| Compound | Symmetry | Theory | Mixing enthalpy with respect to F4̄3m CdS and F4̄3m ZnS [meV per atom] |
|---|---|---|---|
| ZnCd₃S₄ | P4̄3m | MACE-MPA-0 (machine-learned potential) | 10.41 |